CoSc2O4 (cobalt scandium oxide) in Fd-3m was studied in r2SCAN+U, where its ΔEf equals -3.14 eV atom⁻¹.